| Compound | Space group | Case | Method | Remark | Energy of formation [eV] |
|---|---|---|---|---|---|
| Ge₆SSeTe₄ | #1 | neutral tellurium monovacancy (site 1 of 4), 24-atom supercell, referenced to the pure elements | DFT-LDA | doubtful: it includes the strain energy of another functional's geometry | 2.51 |
| SnHf$_{2}$S$_{3}$Se$_{3}$ | P3m1 | neutral vacancy on the S sublattice (site 2 of 3), 63-atom supercell, elemental reference states | SCAN+rVV10 | doubtful: it includes the strain energy of another functional's geometry | 2.12 |
| Rh6BSn4 | P63/mmc | neutral Rh vacancy, 44-atom cell, from the pure elements | hybrid DFT (HSE06) | doubtful: it includes the strain energy of another functional's geometry | 1.83 |
| NiAgSO$_{4}$F | P$\bar{1}$ | neutral vacancy on the O sublattice (site 2 of 4), 32-atom supercell, elemental reference states | AM05 | doubtful: it includes the strain energy of another functional's geometry | 2.17 |
| Zr$_{6}$NO | P$\bar{3}$1c | neutral vacancy on the Zr sublattice, 32-atom supercell, elemental reference states | DFT (r2SCAN) | - | 3.38 |
| full-Heusler Ga$_{2}$RhLi | - | neutral vacancy on the Rh sublattice, 64-atom supercell, elemental reference states | PET-MAD-S 1.6 (machine-learned potential) | - | 1.82 |
| Cd4ZnSTe4 | Cm | neutral Zn-on-Cd antisite (site 2 of 4), 30-atom cell, from the pure elements | hybrid DFT (HSE06) | doubtful: it includes the strain energy of another functional's geometry | -0.08 |
| InVTiC | P6$_{3}$mc | neutral vacancy on the C sublattice, 32-atom supercell, elemental reference states | r2SCAN+D3(BJ)-ATM | doubtful: the cells may be in different spin or electronic states, so their differences needn't come from the stated change | 3.24 |
| SnNi$_{2}$La$_{2}$ | P4/mbm | neutral vacancy on the La sublattice, 30-atom supercell, elemental reference states | PET-OMat-S (machine-learned potential) | - | 3.13 |
| AlFe$_{2}$Hf | P4/mmm | neutral vacancy on the Hf sublattice, 32-atom supercell, elemental reference states | SevenNet-0 (machine-learned potential) | - | 3.34 |
| MgRh4In3 | I4/mmm | neutral In-on-Mg antisite, 32-atom cell, from the pure elements | r2SCAN+SOC | doubtful: it includes the strain energy of another functional's geometry | 0.45 |
| Ca2NI | P63/mmc | neutral Ca vacancy, 32-atom cell, from the pure elements | hybrid DFT (HSE06) | doubtful: it includes the strain energy of another functional's geometry | 4.96 |
| yttrium sesquiselenide (Y$_{2}$Se$_{3}$) | C2/m | neutral vacancy on the Y sublattice (site 1 of 3), 30-atom supercell, Se-rich conditions | WC | doubtful: it includes the strain energy of another functional's geometry | 3.32 |
| ZnCd$_{2}$SSe$_{2}$ | Pm | neutral Zn interstitial, 48-atom supercell, elemental reference states | PET-OMat-S (machine-learned potential) | - | 1.81 |
| Zr5S2Se8 | C2/m | neutral S vacancy, 30-atom cell, from the pure elements | vdW-DF | doubtful: it includes the strain energy of another functional's geometry | 3.73 |
| Al$_{5}$Ga$_{2}$Ag | C2/m | neutral vacancy on the Ga sublattice, 32-atom supercell, elemental reference states | PET-OMAD-S (machine-learned potential) | - | 0.46 |
| Ni$_{7}$PdFe$_{4}$ | P$\bar{1}$ | neutral Ni-on-Fe antisite defect (next to 3 Fe, 8 Ni and 1 Pd), 24-atom supercell, elemental reference states | DFT (PBEsol) | - | -0.15 |
| Bi$_{2}$SnIn$_{9}$ | P4/mmm | neutral vacancy on the In sublattice (site 2 of 4), 24-atom supercell, elemental reference states | PET-OMAD-S (machine-learned potential) | - | 0.39 |
| Mo$_{4}$SSe$_{4}$Te$_{3}$ | Cm | neutral Mo-on-Te antisite defect (site 1 of 3), 24-atom supercell, elemental reference states | hybrid DFT (HSE06) | doubtful: it includes the strain energy of another functional's geometry | 4.17 |
| HfZrTa4 | F-43m | neutral Hf-on-Zr antisite, 24-atom cell, from the pure elements | MACE-MPA-0 (machine-learned potential) | - | -0.04 |
| Sn$_{2}$AgTeSe$_{3}$ | R$\bar{3}$m | neutral Se-on-Ag antisite defect, 28-atom supercell, elemental reference states | DFT (r2SCAN) | - | 0.96 |
| ZrTaSeTe3 | P3m1 | neutral Ta-on-Zr antisite, 24-atom cell, from the pure elements | TM | doubtful: it includes the strain energy of another functional's geometry | 1.93 |
| Al$_{3}$Mn$_{8}$Hf | P3m1 | neutral Hf-on-Al antisite defect (next to 3 Al, 1 Hf and 12 Mn), 36-atom supercell, elemental reference states | PET-OMat-S (machine-learned potential) | - | -0.49 |
| PdPt$_{5}$Te$_{12}$ | C2/m | neutral vacancy on the Pt sublattice (site 2 of 3), 36-atom supercell, elemental reference states | DFT (r2SCAN) | doubtful: it includes the strain energy of another functional's geometry | 2.34 |
| Sr2Pd4Ga3Al | P-4m2 | neutral Sr vacancy, 40-atom cell, from the pure elements | rev-vdW-DF2 | doubtful: it includes the strain energy of another functional's geometry | 3.07 |
| LiSc2NbO6 | R3 | neutral Nb vacancy, 40-atom cell, from the pure elements | PET-OMat-S (machine-learned potential) | - | 15.53 |
| Zn$_{4}$Mg$_{3}$S$_{2}$Se$_{5}$ | R3m | neutral vacancy on the Zn sublattice (site 1 of 4), 42-atom supercell, elemental reference states | DFT (r2SCAN) | - | 3.94 |
| Rb2KTlBr4 | P2/m | neutral Rb vacancy (site 2 of 2), 32-atom cell, from the pure elements | MACE-MPA-0 (machine-learned potential) | - | 3.21 |
| HgLi$_{2}$Br$_{4}$ | I$\bar{4}$2m | neutral Li-on-Hg antisite defect, 35-atom supercell, elemental reference states | r2SCAN+D4 | - | -0.70 |
| SnZrBa$_{2}$O$_{6}$ | P4/mmm | neutral Sn interstitial, 30-atom supercell, elemental reference states | OFR2 | doubtful: it includes the strain energy of another functional's geometry | 8.35 |
| FeTi$_{3}$S$_{6}$ | P$\bar{3}$1c | neutral vacancy on the Ti sublattice (site 2 of 2), 40-atom supercell, elemental reference states | MACE-MPA-0 (machine-learned potential) | - | 4.00 |
| Hf2ZrSiC4 | P3m1 | neutral Hf-on-Zr antisite, 32-atom cell, from the pure elements | r2SCAN+D3(BJ)+SOC | - | -0.16 |